First-principles data

According to HISS, lanthanum iron aluminum oxide (La₂FeAlO₆) (I4/m, No. 87) (remark: not the ground state) has a magnetic moment of 0.50 μ_B/atom.